m-hafnium dioxide, Sr_Hf–C_O complex, charge -1, spin 1/2, on the O site with 3 Hf at a mean 2.08 Å, about C1 symmetry, nucleus: Hf with 6 O at 2.02 to 2.29 Å and 1 C at 2.25 Å, 2.25 Å from the atom with the most spin by DD-PBE0 on HSE06 geometries (remark: the isotropic part lacks core polarization) => isotropic hyperfine coupling constant of ¹⁷⁷Hf -22.7 MHz, ¹⁷⁷Hf anisotropic hyperfine parameter b (A∥ = a + 2b) 1.09 MHz
hafnium zirconate (HfZrO4) [Pc], Si_Hf–Mg_Hf complex, polar orthorhombic phase, Hf and Zr in alternate (001) planes, charge -1, spin 1/2, about C1 symmetry, nucleus: Hf with 7 O at 2.08 to 2.22 Å, 3.51 Å from the atom with the most spin by DD-PBE0 on HSE06 geometries (remark: this charge is never the stable one; the isotropic part lacks core polarization) => isotropic hyperfine coupling constant of ¹⁷⁷Hf -7.06 MHz, ¹⁷⁷Hf anisotropic hyperfine parameter b (A∥ = a + 2b) 0.19 MHz